Relaxed structures from a DFT study of Cu on Si's site at the Frank partial of interstitial type in Si (Fd-3m)

They can include metastable forms and reference structures, such as a clean host or a free molecule. Learned potentials proposed many of the starting structures, and made any amorphous part.

The defect in the dipole's cell (CuSi623, charge -1), relaxed in r2SCAN:
624
Lattice="20.0514 -20.3168 -0.0005 20.2121 20.3168 -0.0013 0 0 15.3992" pbc="T T T"
Si 25.354 -12.396 0.016
Si 25.372 -10.054 0.05
Si 18.649 -9.762 0.018
Si 14.117 -9.165 0.006
Si 20.898 -9.011 0.035
Si 14.14 -6.772 0.043
Si 25.567 6.794 0.037
Si 18.799 9.019 0.035
Si 25.58 9.185 0.001
Si 21.047 9.772 0.015
Si 14.331 12.397 0.021
Si 27.656 -9.528 0.09
Si 27.659 -7.15 0.101
Si 20.931 -6.659 0.07
Si 29.927 -6.588 0.098
Si 23.209 -5.969 0.088
Si 16.376 -5.898 0.064
Si 23.269 -3.592 0.121
Si 16.394 -3.518 0.113
Si 25.553 -2.875 0.149
Si 11.804 -2.813 0.119
Si 18.675 -2.737 0.119
Si 21.051 2.75 0.117
Si 27.861 2.813 0.073
Si 23.33 3.53 0.106
Si 16.458 3.601 0.131
Si 23.335 5.912 0.058
Si 16.498 5.977 0.093
Si 9.777 6.558 0.125
Si 18.777 6.667 0.071
Si 12.042 7.137 0.11
Si 12.038 9.517 0.092
Si 14.321 10.053 0.054
Si 29.927 -4.211 0.162
Si 18.732 -0.365 0.184
Si 25.495 -0.445 0.184
Si 21.013 0.376 0.179
Si 14.17 2.892 0.161
Si 9.757 4.161 0.172
Si 14.182 0.471 0.274
Si 11.918 -0.296 0.425
Si 27.706 0.33 0.443
Si 8.293 -1.337 1.473
Si 6.005 -1.135 1.601
Si 31.177 1.263 1.571
Si 33.609 -1.126 1.75
Si 5.946 1.126 1.658
Si 33.509 1.131 1.684
Si 3.834 1.955 1.746
Si 37.787 1.975 1.75
Si 22.072 18.351 1.74
Si 19.725 -19.148 1.762
Si 17.55 -15.999 1.848
Si 6.384 -4.763 1.843
Si 8.504 -3.632 1.841
Si 35.748 -1.936 1.786
Si 31.141 3.607 1.848
Si 22.123 16.009 1.839
Si 19.922 19.158 1.764
Si 24.113 -16.062 1.873
Si 19.745 -15.205 1.862
Si 26.44 -13.254 1.94
Si 13.066 -13.222 1.875
Si 19.751 -12.873 1.901
Si 15.252 -12.239 1.894
Si 21.986 -12.144 1.919
Si 15.273 -9.879 1.928
Si 10.811 -9.57 1.894
Si 17.503 -9.019 1.946
Si 10.859 -7.192 1.889
Si 33.316 -4.734 1.901
Si 35.607 -4.246 1.877
Si 6.358 4.738 1.898
Si 33.271 4.761 1.851
Si 28.843 7.219 1.888
Si 22.196 9.032 1.942
Si 28.888 9.597 1.891
Si 24.423 9.894 1.922
Si 17.702 12.154 1.919
Si 24.429 12.251 1.887
Si 19.935 12.884 1.898
Si 26.613 13.228 1.867
Si 13.243 13.256 1.944
Si 19.929 15.216 1.859
Si 28.74 -10.445 2.02
Si 22.015 -9.808 1.956
Si 24.291 -9.178 1.976
Si 30.995 -7.505 2.025
Si 24.329 -6.813 2.004
Si 17.528 -6.656 1.985
Si 26.609 -6.184 2.021
Si 12.982 -6.031 1.971
Si 19.793 -5.879 1.999
Si 26.728 -3.777 2.035
Si 12.974 -3.594 2.034
Si 19.835 -3.514 2.038
Si 22.129 -2.784 2.049
Si 15.237 -2.736 2.045
Si 24.5 2.746 2.035
Si 19.895 3.528 2.037
Si 26.758 3.615 2.018
Si 19.921 5.892 1.999
Si 26.725 6.05 1.966
Si 13.109 6.203 2.04
Si 22.184 6.67 1.979
Si 15.389 6.824 2.014
Si 8.693 7.493 2.034
Si 15.409 9.188 1.981
Si 17.684 9.818 1.957
Si 10.956 10.436 2.02
Si 29.01 -3.068 2.056
Si 22.176 -0.407 2.113
Si 24.461 0.344 2.138
Si 17.586 0.42 2.115
Si 17.605 2.797 2.058
Si 10.792 3.154 2.132
Si 13.072 3.796 2.076
Cu 28.825 -0.709 2.221
Si 15.315 -0.341 2.171
Si 10.876 0.717 2.426
Si 8.822 -0.068 3.336
Si 5.024 -1.924 3.548
Si 30.638 0.063 3.531
Si 7.146 1.596 3.578
Si 34.609 1.932 3.569
Si 20.742 -18.344 3.689
Si 32.396 -1.59 3.683
Si 2.867 -1.158 3.654
Si 36.813 -1.145 3.68
Si 2.83 1.155 3.669
Si 36.77 1.169 3.658
Si 18.903 18.355 3.689
Si 20.823 -16.002 3.781
Si 23.041 -15.264 3.8
Si 16.451 -15.231 3.776
Si 23.076 -12.95 3.84
Si 16.426 -12.908 3.813
Si 18.641 -12.098 3.829
Si 11.96 -10.224 3.821
Si 9.71 -6.537 3.804
Si 5.178 -4.213 3.758
Si 9.728 -4.147 3.789
Si 32.232 -3.899 3.836
Si 7.441 3.881 3.819
Si 29.986 4.208 3.806
Si 34.492 4.226 3.764
Si 29.995 6.585 3.81
Si 32.128 7.732 3.805
Si 25.581 9.187 3.85
Si 27.742 10.255 3.817
Si 21.049 12.113 3.826
Si 27.785 12.619 3.796
Si 23.261 12.924 3.808
Si 16.609 12.958 3.841
Si 23.221 15.245 3.769
Si 16.634 15.272 3.801
Si 18.849 16.012 3.779
Si 25.355 -12.393 3.866
Si 25.374 -10.051 3.899
Si 18.655 -9.755 3.867
Si 27.658 -9.521 3.94
Si 14.121 -9.161 3.856
Si 20.906 -9.003 3.883
Si 27.659 -7.14 3.945
Si 14.142 -6.769 3.892
Si 20.944 -6.649 3.918
Si 23.228 -5.958 3.93
Si 16.378 -5.896 3.913
Si 23.336 3.53 3.947
Si 23.337 5.912 3.906
Si 16.498 5.978 3.942
Si 18.777 6.668 3.92
Si 25.568 6.795 3.885
Si 18.798 9.02 3.884
Si 12.037 9.519 3.943
Si 21.047 9.772 3.864
Si 14.32 10.054 3.904
Si 14.331 12.398 3.869
Si 29.922 -6.564 3.968
Si 29.918 -4.177 3.955
Si 23.302 -3.577 3.958
Si 16.396 -3.516 3.961
Si 25.612 -2.888 3.957
Si 11.803 -2.813 3.968
Si 18.678 -2.737 3.965
Si 25.769 -0.47 4.008
Si 18.736 -0.365 4.029
Si 21.02 0.376 4.019
Si 21.056 2.75 3.963
Si 14.169 2.892 4.01
Si 27.948 2.888 3.977
Si 16.457 3.602 3.98
Si 9.755 4.162 4.022
Si 9.776 6.558 3.975
Si 12.041 7.138 3.961
Si 14.181 0.471 4.123
Si 28.143 0.407 4.197
Si 11.917 -0.296 4.275
Si 8.291 -1.337 5.324
Si 31.412 1.386 5.389
Si 6.002 -1.134 5.451
Si 33.703 -1.119 5.543
Si 5.943 1.127 5.508
Si 33.687 1.144 5.497
Si 19.724 -19.146 5.609
Si 35.817 -1.949 5.605
Si 3.831 1.956 5.595
Si 37.786 1.978 5.593
Si 22.07 18.353 5.587
Si 19.92 19.159 5.608
Si 24.112 -16.062 5.722
Si 17.55 -15.996 5.695
Si 19.746 -15.204 5.71
Si 13.085 -13.198 5.728
Si 19.752 -12.872 5.75
Si 15.267 -12.225 5.744
Si 10.812 -9.568 5.746
Si 10.859 -7.19 5.74
Si 6.383 -4.763 5.692
Si 35.619 -4.251 5.727
Si 8.503 -3.632 5.691
Si 31.197 3.68 5.715
Si 6.357 4.739 5.748
Si 33.313 4.795 5.707
Si 28.843 7.227 5.745
Si 28.888 9.603 5.745
Si 24.429 12.252 5.736
Si 19.935 12.885 5.747
Si 26.613 13.229 5.717
Si 19.929 15.217 5.707
Si 22.123 16.011 5.687
Si 26.44 -13.253 5.79
Si 21.987 -12.143 5.768
Si 15.28 -9.868 5.778
Si 22.016 -9.806 5.806
Si 24.292 -9.177 5.826
Si 17.509 -9.012 5.795
Si 17.534 -6.65 5.833
Si 12.983 -6.03 5.82
Si 19.799 -5.874 5.845
Si 33.326 -4.739 5.757
Si 19.921 5.892 5.846
Si 26.722 6.066 5.82
Si 22.184 6.669 5.826
Si 22.196 9.032 5.791
Si 15.409 9.188 5.83
Si 17.683 9.818 5.806
Si 24.423 9.895 5.772
Si 17.702 12.154 5.768
Si 13.249 13.252 5.797
Si 28.74 -10.442 5.869
Si 30.999 -7.501 5.876
Si 24.323 -6.812 5.856
Si 26.604 -6.195 5.876
Si 26.657 -3.784 5.904
Si 12.974 -3.594 5.883
Si 19.845 -3.509 5.88
Si 28.933 -3.137 5.942
Si 22.144 -2.781 5.884
Si 15.237 -2.736 5.892
Si 22.226 -0.404 5.915
Si 24.542 0.346 5.923
Si 24.505 2.75 5.872
Si 17.606 2.797 5.905
Si 19.896 3.528 5.882
Si 26.747 3.637 5.88
Si 13.071 3.796 5.926
Si 13.108 6.203 5.889
Si 15.389 6.824 5.863
Si 8.693 7.495 5.884
Si 10.957 10.438 5.873
Si 15.316 -0.342 6.018
Si 17.587 0.42 5.958
Si 10.79 3.154 5.982
Si 28.85 -0.678 6.293
Si 10.872 0.716 6.276
Si 8.817 -0.067 7.187
Si 30.88 0.089 7.242
Si 5.022 -1.923 7.398
Si 7.14 1.596 7.43
Si 34.652 1.942 7.441
Si 20.74 -18.344 7.54
Si 32.544 -1.581 7.484
Si 2.865 -1.157 7.504
Si 36.822 -1.145 7.53
Si 2.828 1.156 7.52
Si 36.802 1.17 7.521
Si 18.91 18.355 7.54
Si 20.823 -16.001 7.631
Si 23.041 -15.263 7.65
Si 16.465 -15.226 7.63
Si 5.178 -4.212 7.608
Si 9.727 -4.146 7.639
Si 34.511 4.234 7.623
Si 27.784 12.622 7.648
Si 23.221 15.247 7.617
Si 18.854 16.012 7.63
Si 16.432 -12.904 7.666
Si 23.076 -12.949 7.69
Si 25.356 -12.391 7.716
Si 18.644 -12.097 7.68
Si 11.959 -10.227 7.672
Si 25.375 -10.048 7.749
Si 18.654 -9.756 7.717
Si 14.121 -9.162 7.706
Si 20.903 -9.006 7.734
Si 14.142 -6.769 7.741
Si 9.709 -6.536 7.655
Si 32.249 -3.872 7.677
Si 7.44 3.88 7.67
Si 29.967 4.182 7.655
Si 29.987 6.57 7.663
Si 25.564 6.801 7.739
Si 32.124 7.726 7.655
Si 18.798 9.02 7.732
Si 25.579 9.191 7.702
Si 21.046 9.773 7.712
Si 27.74 10.259 7.67
Si 21.048 12.114 7.674
Si 14.334 12.395 7.72
Si 23.26 12.927 7.656
Si 16.612 12.957 7.692
Si 16.64 15.271 7.654
Si 27.66 -9.519 7.791
Si 27.66 -7.136 7.802
Si 20.934 -6.654 7.769
Si 29.923 -6.553 7.813
Si 23.214 -5.966 7.784
Si 16.379 -5.896 7.761
Si 23.267 -3.588 7.818
Si 16.398 -3.516 7.808
Si 25.554 -2.882 7.837
Si 11.803 -2.813 7.818
Si 18.682 -2.737 7.809
Si 21.044 0.375 7.84
Si 21.055 2.749 7.807
Si 27.901 2.839 7.818
Si 23.334 3.525 7.791
Si 16.456 3.601 7.826
Si 23.336 5.91 7.752
Si 16.497 5.977 7.79
Si 9.776 6.558 7.825
Si 18.776 6.668 7.767
Si 12.041 7.138 7.812
Si 12.038 9.519 7.794
Si 14.322 10.052 7.755
Si 29.936 -4.151 7.85
Si 25.552 -0.456 7.943
Si 18.751 -0.365 7.86
Si 14.169 2.89 7.857
Si 9.755 4.162 7.872
Si 14.178 0.47 7.969
Si 11.916 -0.297 8.123
Si 27.801 0.317 8.132
Si 8.286 -1.336 9.175
Si 31.391 1.357 9.22
Si 5.996 -1.134 9.304
Si 33.675 1.151 9.346
Si 33.736 -1.11 9.412
Si 5.936 1.127 9.361
Si 3.823 1.954 9.45
Si 22.071 18.352 9.44
Si 19.734 -19.147 9.467
Si 6.382 -4.761 9.543
Si 8.502 -3.631 9.541
Si 35.841 -1.946 9.465
Si 37.8 1.979 9.459
Si 22.125 16.011 9.539
Si 19.922 19.159 9.464
Si 24.11 -16.063 9.573
Si 17.556 -15.996 9.55
Si 19.75 -15.204 9.563
Si 26.439 -13.253 9.64
Si 13.081 -13.205 9.577
Si 19.753 -12.872 9.601
Si 15.264 -12.23 9.594
Si 21.987 -12.144 9.619
Si 15.276 -9.873 9.628
Si 10.811 -9.57 9.596
Si 17.505 -9.017 9.645
Si 10.859 -7.192 9.589
Si 33.327 -4.733 9.603
Si 35.621 -4.248 9.576
Si 31.187 3.657 9.556
Si 6.356 4.739 9.597
Si 33.305 4.786 9.556
Si 28.838 7.221 9.595
Si 22.194 9.033 9.638
Si 28.887 9.599 9.594
Si 24.419 9.901 9.62
Si 17.704 12.152 9.619
Si 24.427 12.257 9.586
Si 19.937 12.884 9.597
Si 26.612 13.231 9.568
Si 13.251 13.257 9.644
Si 19.932 15.216 9.559
Si 28.741 -10.442 9.72
Si 22.013 -9.808 9.656
Si 24.289 -9.181 9.677
Si 30.999 -7.491 9.727
Si 24.314 -6.817 9.708
Si 17.526 -6.655 9.683
Si 26.595 -6.199 9.73
Si 12.983 -6.031 9.67
Si 19.79 -5.88 9.697
Si 12.975 -3.594 9.731
Si 19.826 -3.516 9.734
Si 22.115 -2.786 9.745
Si 15.239 -2.737 9.74
Si 24.474 2.751 9.732
Si 19.891 3.527 9.728
Si 26.731 3.617 9.729
Si 19.919 5.892 9.694
Si 26.717 6.056 9.667
Si 13.11 6.2 9.738
Si 22.18 6.67 9.673
Si 15.39 6.821 9.713
Si 8.693 7.495 9.734
Si 15.411 9.185 9.68
Si 17.686 9.816 9.656
Si 10.955 10.444 9.72
Si 26.632 -3.79 9.761
Si 28.909 -3.147 9.819
Si 22.138 -0.409 9.796
Si 17.589 0.419 9.794
Si 24.401 0.353 9.833
Si 17.603 2.796 9.751
Si 10.792 3.153 9.831
Si 13.073 3.794 9.774
Si 15.318 -0.342 9.86
Si 28.813 -0.707 10.125
Si 10.877 0.715 10.125
Si 8.821 -0.067 11.035
Si 30.848 0.078 11.074
Si 5.016 -1.922 11.252
Si 32.524 -1.585 11.322
Si 7.145 1.596 11.276
Si 34.635 1.938 11.298
Si 20.73 -18.346 11.406
Si 2.857 -1.158 11.362
Si 36.829 -1.143 11.393
Si 2.821 1.155 11.379
Si 36.79 1.17 11.374
Si 18.915 18.355 11.399
Si 20.822 -16.003 11.485
Si 23.04 -15.265 11.501
Si 16.459 -15.23 11.48
Si 23.075 -12.951 11.541
Si 16.428 -12.908 11.516
Si 18.641 -12.1 11.53
Si 11.957 -10.232 11.522
Si 9.71 -6.537 11.504
Si 5.177 -4.211 11.46
Si 9.729 -4.147 11.488
Si 32.243 -3.877 11.524
Si 7.441 3.88 11.518
Si 29.959 4.167 11.498
Si 34.503 4.231 11.475
Si 29.986 6.558 11.508
Si 32.121 7.72 11.504
Si 25.576 9.194 11.546
Si 27.74 10.257 11.518
Si 21.048 12.113 11.526
Si 27.785 12.621 11.496
Si 23.259 12.926 11.509
Si 16.614 12.956 11.541
Si 23.22 15.247 11.471
Si 16.641 15.271 11.503
Si 18.855 16.012 11.48
Si 25.355 -12.394 11.566
Si 25.373 -10.05 11.6
Si 18.651 -9.759 11.567
Si 27.658 -9.522 11.641
Si 14.118 -9.165 11.556
Si 20.899 -9.01 11.584
Si 14.139 -6.773 11.592
Si 20.928 -6.659 11.62
Si 23.207 -5.971 11.637
Si 16.374 -5.899 11.613
Si 23.311 3.537 11.646
Si 23.327 5.917 11.602
Si 16.499 5.976 11.641
Si 18.778 6.666 11.619
Si 25.556 6.805 11.581
Si 18.799 9.019 11.584
Si 12.04 9.514 11.637
Si 21.047 9.771 11.563
Si 14.323 10.051 11.602
Si 14.336 12.395 11.568
Si 27.656 -7.139 11.654
Si 29.919 -6.556 11.667
Si 29.929 -4.156 11.719
Si 23.252 -3.594 11.67
Si 16.391 -3.519 11.66
Si 25.536 -2.886 11.694
Si 11.806 -2.813 11.667
Si 18.67 -2.739 11.665
Si 18.71 -0.366 11.719
Si 20.978 0.377 11.707
Si 21.037 2.751 11.659
Si 27.886 2.827 11.665
Si 14.171 2.89 11.708
Si 16.459 3.599 11.678
Si 9.756 4.16 11.721
Si 9.777 6.557 11.674
Si 12.043 7.135 11.657
Si 25.515 -0.46 11.79
Si 14.187 0.469 11.819
Si 11.922 -0.297 11.972
Si 27.772 0.298 11.971
Si 8.292 -1.337 13.022
Si 31.351 1.339 13.075
Si 6.004 -1.134 13.151
Si 5.946 1.126 13.209
Si 33.638 1.144 13.195
Si 19.705 -19.147 13.329
Si 35.817 -1.945 13.316
Si 33.705 -1.117 13.265
Si 3.834 1.955 13.297
Si 37.76 1.973 13.328
Si 22.06 18.353 13.3
Si 19.907 19.158 13.33
Si 24.112 -16.063 13.423
Si 17.546 -16 13.403
Si 19.743 -15.208 13.414
Si 13.077 -13.212 13.426
Si 15.259 -12.234 13.444
Si 10.81 -9.572 13.444
Si 10.859 -7.193 13.439
Si 6.383 -4.762 13.392
Si 33.328 -4.739 13.449
Si 35.619 -4.249 13.423
Si 8.504 -3.632 13.39
Si 31.176 3.644 13.402
Si 6.357 4.738 13.447
Si 33.294 4.778 13.406
Si 28.837 7.216 13.44
Si 28.887 9.595 13.441
Si 24.429 12.252 13.437
Si 19.935 12.885 13.449
Si 26.613 13.229 13.417
Si 19.929 15.217 13.411
Si 22.122 16.011 13.391
Si 26.44 -13.254 13.49
Si 19.748 -12.876 13.452
Si 21.983 -12.147 13.469
Si 15.274 -9.876 13.478
Si 22.01 -9.812 13.506
Si 24.285 -9.185 13.527
Si 17.503 -9.019 13.496
Si 17.524 -6.657 13.534
Si 12.982 -6.032 13.52
Si 19.787 -5.883 13.549
Si 19.92 5.892 13.548
Si 26.71 6.063 13.503
Si 22.182 6.67 13.53
Si 22.195 9.032 13.492
Si 15.41 9.187 13.53
Si 17.684 9.818 13.507
Si 24.422 9.895 13.472
Si 17.702 12.154 13.471
Si 13.251 13.252 13.49
Si 28.741 -10.446 13.569
Si 31.003 -7.515 13.568
Si 24.311 -6.822 13.558
Si 26.59 -6.205 13.582
Si 26.626 -3.797 13.612
Si 12.974 -3.595 13.583
Si 19.824 -3.519 13.587
Si 22.111 -2.788 13.601
Si 15.237 -2.737 13.594
Si 22.109 -0.41 13.634
Si 17.603 2.796 13.608
Si 24.462 2.754 13.572
Si 19.892 3.527 13.587
Si 26.713 3.636 13.565
Si 13.074 3.795 13.624
Si 13.11 6.202 13.588
Si 15.39 6.823 13.563
Si 8.693 7.492 13.583
Si 10.958 10.429 13.563
Si 28.899 -3.151 13.683
Si 15.315 -0.342 13.72
Si 17.584 0.42 13.663
Si 24.356 0.356 13.667
Si 10.793 3.153 13.681
Si 28.741 -0.707 13.992
Si 10.879 0.715 13.974
Si 8.823 -0.068 14.884
Si 30.783 0.045 14.921
Si 5.026 -1.924 15.099
Si 7.148 1.596 15.127
Si 20.744 -18.345 15.244
Si 32.48 -1.597 15.172
Si 2.869 -1.158 15.207
Si 2.832 1.155 15.221
Si 36.726 1.166 15.243
Si 34.548 1.915 15.183
Si 20.823 -16.003 15.333
Si 16.446 -15.238 15.331
Si 5.178 -4.213 15.308
Si 9.729 -4.147 15.338
Si 36.78 -1.147 15.261
Si 29.938 4.156 15.339
Si 34.487 4.217 15.327
Si 27.785 12.619 15.346
Si 23.221 15.245 15.319
Si 18.848 16.013 15.332
Si 18.879 18.358 15.259
Si 23.04 -15.265 15.35
Si 23.074 -12.952 15.391
Si 16.421 -12.914 15.366
Si 18.636 -12.104 15.38
Si 11.956 -10.233 15.37
Si 9.709 -6.537 15.353
Si 32.23 -3.895 15.363
Si 7.442 3.881 15.369
Si 29.986 6.55 15.354
Si 32.116 7.719 15.351
Si 27.741 10.255 15.366
Si 21.049 12.113 15.376
Si 23.26 12.924 15.358
Si 16.609 12.959 15.393
Si 16.634 15.275 15.356
